tetragonal LiTb₂Co₅B₂ (P4/mbm) by PBE → enthalpy of formation -0.19 eV per atom
cubic LiNbPtZn (F4̄3m) by N12 → enthalpy of formation -0.41 eV per atom
tetragonal Ge₃C₂ (I4̄m2) by PBEsol → enthalpy of formation 0.76 eV per atom
hexagonal Ga₂Al₃B₃P₈ (P6̄m2) by r²SCAN+D3(BJ) → enthalpy of formation 0.16 eV per atom
YLuCd2P2O2 (P2/m) by LDA (remark: doubtful: it includes the strain energy of another functional's geometry) → enthalpy of formation -1.84 eV per atom
hexagonal Cu₃Sn (P6₃/mmc) by r²SCAN → enthalpy of formation 0.02 eV per atom; vs experiment: Cu3Sn (orthorhombic Cu3Ti type, Pmmn): formation enthalpy -32.8 kJ/mol, or -0.085 eV/atom
trigonal Y₂ZrN₃ (P3̄m1) by AM05 (remark: doubtful: it includes the strain energy of another functional's geometry) → enthalpy of formation -2.03 eV per atom
orthorhombic Fe₄Co₃PdB₄ (Amm2) by PBEsol → enthalpy of formation -0.27 eV per atom
rhombohedral Zr₂Hf₂C₃N (R3̄m) by rev-vdW-DF2 → enthalpy of formation -1.29 eV per atom
Au5In2Bi2 (P-3m1) by MS-B86bl → enthalpy of formation -0.07 eV per atom
Sn7S3SeTe3 (R3m) by TM (remark: doubtful: it includes the strain energy of another functional's geometry) → enthalpy of formation -0.39 eV per atom
trigonal MgAgCl₃ (P3̄1m) by PBEsol → enthalpy of formation -1.31 eV per atom
orthorhombic BeHg₃STe₃ (Pmm2) by LAK (remark: doubtful: it includes the strain energy of another functional's geometry) → enthalpy of formation -0.06 eV per atom
orthorhombic NiCu₂Al₄ (Cmmm) by MS2 (remark: doubtful: it includes the strain energy of another functional's geometry) → enthalpy of formation -0.33 eV per atom
trigonal Ga₂B₂As₃Sb (P3m1) by HSE06 → enthalpy of formation 0.12 eV per atom
PdGe2 (Cmce) by PET-OMat-S (machine-learned potential) → enthalpy of formation -0.23 eV per atom